Simulation summary

HF2⁻-induced Si–Si cleavage of SiH2(OH)-SiH2OH in water (cluster model for Si), 3 additional explicit H₂O, etchant at 1 mol L⁻¹, associative reaction path | r2SCAN-D4/SMD//B3LYP-D4 (remark: this method missed its lab check) | Gibbs free energy of association of the separated reactants into the reactant complex at 25 °C: 3.7 kJ mol⁻¹ | free energy of TS1 with respect to the isolated reactants at 25 °C (Si–F formation with 2 H transfers): 34.4 kJ mol⁻¹ | ΔG of the first intermediate (adduct) vs. separated reactants at 25 °C: 22.4 kJ mol⁻¹ | Gibbs free energy ΔG at 25 °C of the second transition state, in which the Si–Si bond breaks, referenced to infinitely separated reactants: 62.7 kJ mol⁻¹ | relative Gibbs energy ΔG of INT2 (bond cleaved, incoming group bound to the central atom, 25 °C, separated reactants as zero): 45.4 kJ mol⁻¹ | Gibbs energy ΔG of the post-reactive complex relative to the reactants at infinite separation (25 °C): -126.6 kJ mol⁻¹
aqueous cleavage of the B-O bond of B(OH)2-OSi(OH)3 (a cluster model of borosilicate glass) by HF with acetic acid, 1 M pre-complexed etchant, +3 explicit H2O, associative route | ωB97M-V/C-PCM//B3LYP-D4 (remark: this method missed its lab check) | Gibbs free energy of association of the separated reactants into the reactant complex at 25 °C: 19.4 kJ mol⁻¹ | activation free energy from the separated reactants to the first transition state (B–F bond formation) at 25 °C: 45.4 kJ mol⁻¹ | ΔG of the first intermediate (adduct) vs. separated reactants at 25 °C: 28.9 kJ mol⁻¹ | free energy of intermediate 2 (an adduct) with respect to the isolated reactants at 25 °C: 14.3 kJ mol⁻¹ | ΔG(TS3, 2 H transfers) vs. separated reactants at 25 °C: 30.1 kJ mol⁻¹ | Int3 adduct free energy vs. free reactants (25 °C): 28.2 kJ mol⁻¹
rupture of the Ga–P bond of Ga(OH)2(H2O)-PH2 (a molecular model of GaP) on attack by acetic acid in water, 1 M etchant, 3 more waters treated explicitly, bond from the metal to the incoming group forms first | ωB97M-V/C-PCM//B3LYP-D4 (remark: this method missed its lab check; includes the metal's uptake of water; the metal may hold too few waters) | Gibbs free energy of association of the separated reactants into the reactant complex at 25 °C: -14.7 kJ mol⁻¹ | activation free energy from the separated reactants to the first transition state (Ga–O bond formation) at 25 °C: 24.1 kJ mol⁻¹ | Gibbs free energy of the first intermediate (bond intact, new non-water ligand on the metal) relative to the separated reactants at 25 °C: -27.3 kJ mol⁻¹ | relative free energy of the second transition structure (H transfer) at 25 °C, with the sum of the isolated reactants set to zero: 45.4 kJ mol⁻¹ | G_rel of intermediate 2 after coordination of a new non-water ligand to the metal and before bond cleavage (25 °C, reference: separated reactants): -9.4 kJ mol⁻¹ | Gibbs energy ΔG of the post-reactive complex relative to the reactants at infinite separation (25 °C): -31.0 kJ mol⁻¹
In–P bond cleavage in In(OH)2(H2O)-PH2 (a cluster model of InP) by OH⁻ in aqueous solution, hydrolysis reaction, 3 additional explicit waters, etchant concentration 1 mol/L | LC-ωPBE-D3(BJ)/SMD//B3LYP-D4 (remark: this method missed its lab check; includes the metal's uptake of water; the metal may hold too few waters) | Gibbs free energy of association of the separated reactants into the reactant complex at 25 °C: -33.0 kJ mol⁻¹ | ΔG‡ of the first step (concerted In–O formation and In–P cleavage) measured from the separated reactants at 25 °C: 82.8 kJ mol⁻¹ | Gibbs energy of the intermediate relative to the separated reactants (with the bond broken and no new group other than water on the metal, 25 °C): 63.3 kJ/mol | relative free energy of the second transition structure (H transfer) at 25 °C, with the sum of the isolated reactants set to zero: 63.7 kJ mol⁻¹ | Gibbs energy ΔG of the post-reactive complex relative to the reactants at infinite separation (25 °C): -6.0 kJ mol⁻¹
oxidation by aqueous H2O2 of the Si–Si bond in silicon modeled as a SiH2(OH)–Si(OH)3 cluster, stepwise oxidation mechanism, 3 additional explicit waters, etchant concentration 1 mol/L | PBE0-D3(BJ)/SMD//B3LYP-D4 (remark: this method missed its lab check) | Gibbs free energy of association of the separated reactants into the reactant complex at 25 °C: 6.4 kJ mol⁻¹ | ΔGIM relative to the sum of the isolated reactants (adduct intermediate, T = 25 °C): 69.2 kJ mol⁻¹ | TS2 free energy relative to the sum of the isolated reactants (Si-O forms as Si-Si and O-O break with H transfer, T = 25 °C): 73.7 kJ mol⁻¹ | Gibbs energy ΔG of the post-reactive complex relative to the reactants at infinite separation (25 °C): -559.4 kJ mol⁻¹
aqueous Si–N hydrolysis of the Si(OH)2F-NHSiH3 cluster model of SiN_x with water as the attacking species, 3 additional explicit water molecules, pure water, associative mechanism | PBE0-D3(BJ)/SMD//B3LYP-D4 (remark: this method missed its lab check) | Gibbs free energy of association of the separated reactants into the reactant complex at 25 °C: 5.4 kJ mol⁻¹ | activation free energy from the separated reactants to the first transition state (Si–O bond formation) at 25 °C: 38.4 kJ mol⁻¹ | ΔG of the first intermediate (adduct) vs. separated reactants at 25 °C: 28.7 kJ mol⁻¹ | free energy of intermediate 2 (an adduct) with respect to the isolated reactants at 25 °C: 43.9 kJ mol⁻¹ | ΔG(separated reactants → H-transfer TS3) at 25 °C: 51.3 kJ mol⁻¹ | Int3 adduct free energy vs. free reactants (25 °C): 2.8 kJ mol⁻¹
Si–N bond cleavage in Si(OH)3-NHSi(CH3)3 (a cluster model of SiCN) by HF2⁻ in aqueous solution, 3 additional explicit H₂O, etchant at 1 mol L⁻¹, associative reaction path | PBE0-D3(BJ)/SMD//B3LYP-D4 (remark: this method missed its lab check) | Gibbs free energy of association of the separated reactants into the reactant complex at 25 °C: 10.9 kJ mol⁻¹ | activation free energy from the separated reactants to the first transition state (Si–F bond formation) at 25 °C: 49.2 kJ mol⁻¹ | ΔGIM relative to the sum of the isolated reactants (adduct intermediate, T = 25 °C): 2.2 kJ mol⁻¹ | ΔG of TS2 vs. separated reactants (Si–N cleavage, 25 °C): 10.1 kJ mol⁻¹ | Gibbs energy ΔG of the post-reactive complex relative to the reactants at infinite separation (25 °C): -28.8 kJ mol⁻¹
aqueous cleavage of the Si-O bond of Si(OH)2(O⁻)-OSiH3 (a cluster model of SiO2 in an alkali) by OH⁻, 3 additional explicit H₂O, etchant at 1 mol L⁻¹, associative reaction path | ωB97M-V/C-PCM//B3LYP-D4 (remark: this method missed its lab check; continuum solvation is poor at so high a charge) | Gibbs free energy of association of the separated reactants into the reactant complex at 25 °C: -3.1 kJ mol⁻¹ | activation free energy from the separated reactants to the first transition state (Si–O bond formation) at 25 °C: 50.1 kJ mol⁻¹ | ΔGIM relative to the sum of the isolated reactants (adduct intermediate, T = 25 °C): 32.2 kJ mol⁻¹ | ΔG of TS2 vs. separated reactants (Si–O cleavage, 25 °C): 36.8 kJ mol⁻¹ | Gibbs energy ΔG of the post-reactive complex relative to the reactants at infinite separation (25 °C): -17.1 kJ mol⁻¹
the aqueous cleavage of the Al-O bond of AlF2(H2O)-OAl(OH)2(H2O) (a cluster model of Al2O3) by acid hydrolysis with H3O⁺, 3 further explicit waters, etchant at 1 mol/L, hydrolysis | ωB97M-V/SMD//B3LYP-D4 (remark: this method missed its lab check; includes the metal's uptake of water; the metal may hold too few waters; forms with a further bridge, which can be much lower, were left out) | Gibbs free energy of association of the separated reactants into the reactant complex at 25 °C: -39.6 kJ mol⁻¹ | Gibbs energy of the activated complex for aluminum–oxygen bond rupture minus that of the isolated reactants at 25 °C: 13.4 kJ mol⁻¹ | Gibbs energy ΔG of the post-reactive complex relative to the reactants at infinite separation (25 °C): -12.1 kJ mol⁻¹
Si-N bond-breaking reaction in wet etching of silicon nitride by aqueous F⁻ (cluster model SiF3-NHSiH3), no further explicit waters, etchant at 1 mol/L, associative path | LC-ωPBE-D3(BJ)/SMD//B3LYP-D4 (remark: this method missed its lab check; with so few waters the separated reactants lie too high, so the etchant seems too reactive) | Gibbs free energy of association of the separated reactants into the reactant complex at 25 °C: -19.3 kJ mol⁻¹ | activation free energy from the separated reactants to the first transition state (Si–F bond formation) at 25 °C: -3.5 kJ mol⁻¹ | ΔGIM relative to the sum of the isolated reactants (adduct intermediate, T = 25 °C): -108.6 kJ mol⁻¹ | Gibbs energy ΔG of the post-reactive complex relative to the reactants at infinite separation (25 °C): 125.3 kJ mol⁻¹
acid hydrolysis of the Ta–O bond in the Ta2O5 cluster model TaO(OH)2-OTaO(OH)2 by aqueous H3O⁺, hydrolysis reaction, 2 additional explicit waters, etchant concentration 1 mol/L | ωB97M-V/SMD//B3LYP-D4 (remark: this method missed its lab check; includes the metal's uptake of water; the metal may hold too few waters; forms with a further bridge, which can be much lower, were left out) | Gibbs free energy of association of the separated reactants into the reactant complex at 25 °C: -63.2 kJ mol⁻¹ | Gibbs energy of the activated complex for tantalum–oxygen bond rupture minus that of the isolated reactants at 25 °C: 5.3 kJ mol⁻¹ | Gibbs energy ΔG of the post-reactive complex relative to the reactants at infinite separation (25 °C): -31.9 kJ mol⁻¹
aqueous cleavage of the Hf-O bond of Hf(OH)3-OY(OH)2(H2O) (a cluster model of doped or mixed HfO2) by HF with H3O⁺, explicit solvation by 3 extra waters, 1 molar etchant in preassociated form, bond from metal to entering group formed first | ωB97M-V/C-PCM//B3LYP-D4 (remark: this method missed its lab check; includes the metal's uptake of water; the metal may hold too few waters; forms with a further bridge, which can be much lower, were left out) | Gibbs free energy of association of the separated reactants into the reactant complex at 25 °C: -220.9 kJ mol⁻¹ | activation free energy from the separated reactants to the first transition state (Hf–F bond formation) at 25 °C: -199.2 kJ mol⁻¹ | Gibbs free energy of the first intermediate (bond intact, new non-water ligand on the metal) relative to the separated reactants at 25 °C: -295.0 kJ mol⁻¹ | Gibbs free energy of TS2 (2 H transfers) relative to the separated reactants at 25 °C: -224.8 kJ mol⁻¹ | G_rel of intermediate 2 after coordination of a new non-water ligand to the metal and before bond cleavage (25 °C, reference: separated reactants): -236.4 kJ mol⁻¹ | relative Gibbs energy of TS3 (Hf-O scission, 25 °C, separated reactants = 0): -234.9 kJ mol⁻¹
the aqueous cleavage of the Si-O bond of Si(CH2SiH3)(OH)2-OSiH3 (a cluster model of a low-k film or a silane's monolayer) by HF, 3 further explicit waters, etchant at 1 mol/L, associative path | r2SCAN-D4/SMD//B3LYP-D4 (remark: this method missed its lab check) | Gibbs free energy of association of the separated reactants into the reactant complex at 25 °C: 11.2 kJ mol⁻¹ | free energy of TS1 with respect to the isolated reactants at 25 °C (Si–F formation with 2 H transfers): 51.3 kJ mol⁻¹ | ΔG of the first intermediate (adduct) vs. separated reactants at 25 °C: 52.2 kJ mol⁻¹ | free energy of intermediate 2 (an adduct) with respect to the isolated reactants at 25 °C: 44.5 kJ mol⁻¹ | Gibbs energy ΔG of the post-reactive complex relative to the reactants at infinite separation (25 °C): 9.6 kJ mol⁻¹
aqueous In-P scission with HCl as the etching species (InCl2(H2O)-PH2 cluster for InP), explicit solvation by 3 extra waters, 1 molar etchant in preassociated form, bond from metal to entering group formed first | r2SCAN-D4/SMD//B3LYP-D4 (remark: this method missed its lab check; includes the metal's uptake of water; the metal may hold too few waters) | Gibbs free energy of association of the separated reactants into the reactant complex at 25 °C: 14.7 kJ mol⁻¹ | activation free energy from the separated reactants to the first transition state (In–Cl bond formation) at 25 °C: 22.8 kJ mol⁻¹ | Gibbs free energy of the first intermediate (bond intact, new non-water ligand on the metal) relative to the separated reactants at 25 °C: -17.4 kJ mol⁻¹ | relative free energy of the second transition structure (H transfer) at 25 °C, with the sum of the isolated reactants set to zero: 23.1 kJ mol⁻¹ | G_rel of intermediate 2 after coordination of a new non-water ligand to the metal and before bond cleavage (25 °C, reference: separated reactants): -24.6 kJ mol⁻¹ | relative Gibbs energy of TS3 (In-P scission, 25 °C, separated reactants = 0): -6.1 kJ mol⁻¹
Si–Si bond scission in Si(GeH3)(SiH3)(OH)-SiH3 (SiGe cluster model) by aqueous F⁻, 3 additional explicit H₂O, etchant at 1 mol L⁻¹, associative reaction path | LC-ωPBE-D3(BJ)/SMD//B3LYP-D4 (remark: this method missed its lab check) | Gibbs free energy of association of the separated reactants into the reactant complex at 25 °C: 21.1 kJ mol⁻¹ | activation free energy from the separated reactants to the first transition state (Si–F bond formation) at 25 °C: 56.1 kJ mol⁻¹ | ΔG of the first intermediate (adduct) vs. separated reactants at 25 °C: 39.2 kJ mol⁻¹ | Gibbs free energy ΔG at 25 °C of the second transition state, in which the Si–Si bond breaks, referenced to infinitely separated reactants: 89.8 kJ mol⁻¹ | relative Gibbs energy ΔG of INT2 (bond cleaved, incoming group bound to the central atom, 25 °C, separated reactants as zero): 76.9 kJ mol⁻¹ | Gibbs energy ΔG of the post-reactive complex relative to the reactants at infinite separation (25 °C): -39.5 kJ mol⁻¹
aqueous cleavage of the Si-Si bond of Si(OSiH3)3-SiH3 (a cluster model of silicon under its native oxide) by HF, 3 additional explicit H₂O, etchant at 1 mol L⁻¹, associative reaction path | PBE0-D3(BJ)/SMD//B3LYP-D4 (remark: this method missed its lab check) | Gibbs free energy of association of the separated reactants into the reactant complex at 25 °C: 34.2 kJ mol⁻¹ | free energy of TS1 with respect to the isolated reactants at 25 °C (Si–F formation with 2 H transfers): 62.6 kJ mol⁻¹ | ΔG of the first intermediate (adduct) vs. separated reactants at 25 °C: 57.2 kJ mol⁻¹ | Gibbs free energy ΔG at 25 °C of the second transition state, in which the Si–Si bond breaks, referenced to infinitely separated reactants: 104.9 kJ mol⁻¹ | relative Gibbs energy ΔG of INT2 (bond cleaved, incoming group bound to the central atom, 25 °C, separated reactants as zero): 91.0 kJ mol⁻¹ | ΔG(separated reactants → H-transfer TS3) at 25 °C: 92.0 kJ mol⁻¹
hydrolytic Si–N bond scission by H3O⁺ in aqueous acid for silicon oxynitride modeled as the Si(OSiH3)2(NH2)-NHSiH3 cluster, 3 additional explicit H₂O, etchant at 1 mol L⁻¹, associative reaction path | PBE0-D3(BJ)/SMD//B3LYP-D4 (remark: this method missed its lab check) | Gibbs free energy of association of the separated reactants into the reactant complex at 25 °C: -4.2 kJ mol⁻¹ | activation free energy from the separated reactants to the first transition state (Si–O bond formation) at 25 °C: 28.6 kJ mol⁻¹ | ΔG of the first intermediate (adduct) vs. separated reactants at 25 °C: 2.1 kJ mol⁻¹ | free energy of intermediate 2 (an adduct) with respect to the isolated reactants at 25 °C: 12.0 kJ mol⁻¹ | ΔG(separated reactants → H-transfer TS3) at 25 °C: 12.2 kJ mol⁻¹ | Int3 adduct free energy vs. free reactants (25 °C): -25.0 kJ mol⁻¹
the aqueous cleavage of the Si-N bond of Si(NH2)3-N(SiH3)2 (a cluster model of silicon nitride) by water (helped by H3PO4), 3 further explicit waters, etchant at 1 mol/L, associative path | r2SCAN-D4/SMD//B3LYP-D4 (remark: this method missed its lab check) | Gibbs free energy of association of the separated reactants into the reactant complex at 25 °C: -9.1 kJ mol⁻¹ | activation free energy from the separated reactants to the first transition state (Si–O bond formation) at 25 °C: 8.2 kJ mol⁻¹ | ΔG of the first intermediate (adduct) vs. separated reactants at 25 °C: -18.0 kJ mol⁻¹ | Gibbs free energy of TS2 (2 H transfers) relative to the separated reactants at 25 °C: -19.7 kJ mol⁻¹ | free energy of intermediate 2 (an adduct) with respect to the isolated reactants at 25 °C: -68.5 kJ mol⁻¹ | Int3 adduct free energy vs. free reactants (25 °C): -52.9 kJ mol⁻¹
aqueous cleavage of the Si-O bond of SiF2-O in the ring SiF2O(SiH2O)2 (a cluster model of strained SiO2) by HF with H3O⁺, 1 M pre-complexed etchant, +3 explicit H2O, associative route | PBE0-D3(BJ)/SMD//B3LYP-D4 (remark: this method missed its lab check) | Gibbs free energy of association of the separated reactants into the reactant complex at 25 °C: 28.9 kJ mol⁻¹ | first transition-state free energy with respect to infinitely separated reactants (silicon–fluorine bond formation and hydrogen transfer, 25 °C): 67.3 kJ mol⁻¹ | ΔG of the first intermediate (adduct) vs. separated reactants at 25 °C: 55.1 kJ mol⁻¹ | free energy of intermediate 2 (an adduct) with respect to the isolated reactants at 25 °C: 41.4 kJ mol⁻¹ | Gibbs energy ΔG of the post-reactive complex relative to the reactants at infinite separation (25 °C): 15.6 kJ mol⁻¹
the aqueous cleavage of the Si-O bond of Si(OSi(OH)3)(OH)2-OSi(OH)3 (a cluster model of SiO2) by H3PO4, 3 further explicit waters, etchant at 1 mol/L, associative path | ωB97M-V/C-PCM//B3LYP-D4 (remark: this method missed its lab check) | Gibbs free energy of association of the separated reactants into the reactant complex at 25 °C: 15.9 kJ mol⁻¹ | activation free energy from the separated reactants to the first transition state (Si–O bond formation) at 25 °C: 69.2 kJ mol⁻¹ | ΔGIM relative to the sum of the isolated reactants (adduct intermediate, T = 25 °C): 60.3 kJ mol⁻¹ | free energy of the second transition state (Si–O bond breaking and hydrogen transfer) with respect to the isolated reactants at 25 °C: 63.7 kJ mol⁻¹ | Gibbs energy ΔG of the post-reactive complex relative to the reactants at infinite separation (25 °C): 16.3 kJ mol⁻¹
the aqueous cleavage of the Ga-N bond of Ga(OH)2(H2O)-NHGa(OH)2(H2O) (a cluster model of GaN) by HF2⁻ with NH4⁺, 3 further explicit waters, etchant at 1 mol/L, its parts already together, a path on which the metal first binds the new group | ωB97M-V/C-PCM//B3LYP-D4 (remark: this method missed its lab check; includes the metal's uptake of water; the metal may hold too few waters; forms with a further bridge, which can be much lower, were left out) | Gibbs free energy of association of the separated reactants into the reactant complex at 25 °C: -4.0 kJ mol⁻¹ | activation free energy from the separated reactants to the first transition state (Ga–F bond formation) at 25 °C: 22.5 kJ mol⁻¹ | Gibbs free energy of the first intermediate (bond intact, new non-water ligand on the metal) relative to the separated reactants at 25 °C: -25.2 kJ mol⁻¹ | Gibbs free energy of TS2 (Ga–F bond formation) relative to the separated reactants at 25 °C: -2.4 kJ mol⁻¹ | G_rel of intermediate 2 after coordination of a new non-water ligand to the metal and before bond cleavage (25 °C, reference: separated reactants): -48.8 kJ mol⁻¹ | relative Gibbs energy of TS3 (Ga-N scission, 25 °C, separated reactants = 0): -2.0 kJ mol⁻¹
the aqueous oxidation of the Ge-Ge bond of GeH(GeH3)2-GeH3 (a cluster model of germanium) by HO2⁻, 3 further explicit waters, etchant at 1 mol/L, one-step oxidation | ωB97M-V/SMD//B3LYP-D4 (remark: this method missed its lab check) | Gibbs free energy of association of the separated reactants into the reactant complex at 25 °C: 14.8 kJ mol⁻¹ | Gibbs energy of the transition state relative to the separated reactants (2 Ge-O bonds form, Ge-Ge breaks and O-O breaks, 25 °C): 118.8 kJ/mol | Gibbs energy ΔG of the post-reactive complex relative to the reactants at infinite separation (25 °C): -313.2 kJ mol⁻¹
aqueous cleavage of the Al-O bond of Al(OH)2(H2O)-OSi(OH)3 (a cluster model of a silicate of Al) by NH2OH (by its O), 1 M etchant, 3 more waters treated explicitly, bond from the metal to the incoming group forms first | PBE0-D3(BJ)/SMD//B3LYP-D4 (remark: this method missed its lab check; includes the metal's uptake of water; the metal may hold too few waters; forms with a further bridge, which can be much lower, were left out) | Gibbs free energy of association of the separated reactants into the reactant complex at 25 °C: -37.5 kJ mol⁻¹ | activation free energy from the separated reactants to the first transition state (Al–O bond formation) at 25 °C: 6.5 kJ mol⁻¹ | Gibbs free energy of the first intermediate (bond intact, new non-water ligand on the metal) relative to the separated reactants at 25 °C: -32.1 kJ mol⁻¹ | Gibbs free energy of TS2 (2 H transfers) relative to the separated reactants at 25 °C: 20.2 kJ mol⁻¹ | G_rel of intermediate 2 after coordination of a new non-water ligand to the metal and before bond cleavage (25 °C, reference: separated reactants): 1.7 kJ mol⁻¹ | relative Gibbs energy of TS3 (Al-O scission, 25 °C, separated reactants = 0): 8.4 kJ mol⁻¹
the aqueous oxidation of the Si-Ge bond of SiH(OH)2-GeH3 (a cluster model of SiGe) by HO2⁻, 3 further explicit waters, etchant at 1 mol/L, multistep oxidation | r2SCAN-D4/SMD//B3LYP-D4 (remark: this method missed its lab check) | Gibbs free energy of association of the separated reactants into the reactant complex at 25 °C: -19.9 kJ mol⁻¹ | activation free energy from the separated reactants to the first transition state (Si–O bond formation) at 25 °C: 12.1 kJ mol⁻¹ | ΔGIM relative to the sum of the isolated reactants (adduct intermediate, T = 25 °C): -10.7 kJ mol⁻¹ | relative free energy ΔG of transition state 2 (H transfer accompanying Ge–O formation and rupture of Si–Ge and O–O) at 25 °C with the separated reactants taken as zero: -22.3 kJ mol⁻¹ | Gibbs energy ΔG of the post-reactive complex relative to the reactants at infinite separation (25 °C): -478.2 kJ mol⁻¹